Computed values

nickel silicide (Ni3Si) (Pm-3m, #221), Bi substitutional on Ni (Bi_Ni), chemical potentials bounded by the elemental phases or spontaneous vacancy formation, competing compounds not considered | r2SCAN (remark: not checked against measurements) | heat of solution of bulk bismuth at the Ni-rich limit 4.36 eV | heat of solution of bulk bismuth at the Si-rich limit 3.78 eV
tungsten carbide (WC) (P-6m2, #187), V_W–F complex, F uptake from HF with H2 evolution, at a site bordered by 2 W and 6 C, counting the cost of creating the vacancy by moving one W to its elemental phase | RPBE on rescaled r²SCAN geometries (remark: not checked against measurements) | solution energy E_sol excluding zero-point energy 8.21 eV | ZPE-corrected solution energy (ZPE from r2SCAN) 8.19 eV
niobium silicide (NbSi2) (P6_222, #180), Au substitutional on Nb (Au_Nb), chemical potentials bounded by the elemental phases or spontaneous vacancy formation, competing compounds not considered | optB86b-vdW on r²SCAN geometries (remark: not checked against measurements) | heat of solution of bulk gold at the Nb-rich limit 3.40 eV | heat of solution of bulk gold at the Si-rich limit 1.80 eV
single interstitial Ir atom in a-Al2SiO5, q = +2, EF = Eg/2 above the VBM, average of the lowest-energy sites of all cells | r2SCAN (remark: not checked against measurements; a learned potential made the glass) | E_sol vs. bulk Ir 5.36 eV | solution energy relative to an isolated Ir atom -1.75 eV